Calculated properties

crystal & case & theory & lowest optical phonon at the zone centre (negative if imaginary) [cm⁻¹] \\
\hline
WS₂ & 2D slab, +1.5% biaxial strain in its plane & DFT-LDA & 295.0 \\